r2SCAN+rVV10 run on LiLa2Ge3 (space group No. 69) finished: magnetic moment = 0.00 μ_B/atom
r2SCAN run on Hf3N (space group R-3c), (01-12) surface finished: γ_surf = 2.21 J m⁻²
r2SCAN run on CaPt3Cu2 (space group P6/mmm) finished: E_f = -0.56 eV per atom
r2SCAN run on Ti3SiC2 (space group No. 194), dilute Cl solute finished: E_sol(Cl_C) = 0.80 eV, solution energy of Cl on the C site at saturation = 3.33 eV, ΔV per Cl-for-C substitution = 7.6 Å3
r2SCAN run on V5Se4 (20-1) surface (space group No. 12) (remark: on (20−1), N next to V, H to Se) finished: r2SCAN dissociative adsorption energy of NH3 (adjacent fragments) = 1.83 eV
HSE06 run on MnN (space group No. 216) finished: computed band gap = 0.00 eV
r2SCAN+rVV10 run on AgCu2SbTe4 (105) surface (space group No. 121) (remark: perhaps lowered by a distortion) finished: γ_surf = 0.46 J m⁻²
r2SCAN+rVV10 run on AuGeTe (space group No. 198) finished: E_f = -0.04 eV per atom
r2SCAN run on V2Cu (011) surface (space group No. 71) finished: γ_surf = 2.42 J m⁻²
r2SCAN+rVV10 run on MgHg2ZnTe4 (space group No. 82) finished: density ρ = 6.38 g/cm3, E_compound − E_competing phases = 13 meV atom⁻¹, cohesive energy per atom = 2.33 eV per atom
r2SCAN run on LaIr3B2 (space group P6/mmm) finished: elongation of the equilibrium crystal habit = 1, degree of flatness of the equilibrium particle shape = 1.383, fraction of the Wulff shape covered by the predominant {hkl} family = 39 %, area-weighted mean surface energy from the Wulff construction = 1.63 J m⁻², ΔEf (5 nm particle) = -0.525 eV per atom, ECS sphericity = 0.93
r2SCAN run on BaTiSi3O9 (space group P-6c2), (11-20) surface finished: γ_surf = 1.54 J m⁻²